| formula | case | method | remark | Ir 4f7/2 BE (vs. EF, one-point calibration to experiment) [eV] | ΔEB(Ir 4f7/2) relative to the substrate line [eV] | Ir 4f7/2 core-level shift excluding final-state screening, relative to the same line of the substrate [eV] | Ir 4f7/2 core-level shift from the substrate line (final-state part only) [eV] |
|---|---|---|---|---|---|---|---|
| p(2×2)-O/Ir(111) (0.25 ML, fcc hollow) | surface Ir atom (bonded to O and 9 Ir, and to I of the adsorbate; 1.2 Å below the adsorbate-free surface's top heavy atom; one of 2 alike) beside reacted SiH2I2 (split into HISi (on Ir and O), OH (with O from the slab, with no bond to the surface) and I (on Ir)), θ = 0.98 nm⁻² | r2SCAN ΔSCF on r2SCAN+rVV10 geometries | its lab check passed, but had no case like this; other products may be lower | 60.65 | -0.15 | -0.16 | 0.01 |